DFT results

[RPBE//rev-vdW-DF2] CH3CH2I(ads) → C2H5(ads) + I(ads) on Mo(110) at a C6H6 precoverage of 1.7 nm⁻², supercell area of 1.75 nm² (remark: the clean surface's cell may differ in width; further bonds break past the saddle): ETS(covered) − ETS(clean), both relative to the gas phase = 0.15 eV
[RPBE//rev-vdW-DF2] reaction Rh(acac)3* → Rh(acac)2* + acac* on Rh(211) predosed with 0.6 CH3 per nm², 1.78 nm² cell, acac: acetylacetonate (remark: DFT didn't follow the whole path; the clean surface's value is doubtful): ETS(covered) − ETS(clean), both relative to the gas phase = -0.44 eV
[rev-vdW-DF2] reaction Ir(EtCp)(chd)* → Ir(cyclo[CH2CHCHCHCHCH])(EtCp)* + H* on Ir(211) precovered with 7.7 NH per nm², 1.82 nm² cell, chd: 1,3-cyclohexadiene (remark: this method missed its lab check on clean surfaces' barriers; it binds differently on the clean surface; the clean surface's value is doubtful): ETS(covered) − ETS(clean), both relative to the gas phase = 3.65 eV
[r2SCAN+rVV10//rev-vdW-DF2] reaction Ru(cymene)(chd)* → Ru(cyclo[C(CH(CH2)(CH3))CHCHC(CH3)CHCH])(chd)* + H* on Ru(10-15) precovered with 5.9 O per nm², 1.69 nm² cell, chd: 1,3-cyclohexadiene, cymene: p-cymene (remark: the same calculation in rev-vdW-DF2 missed its lab check on clean surfaces' barriers; the layer rearranges into a higher form than its reference, and a lower one may exist; the search may have missed a lower arrangement of the layer; the clean surface was searched harder than the layer): ETS(covered) − ETS(clean), both relative to the gas phase = 2.56 eV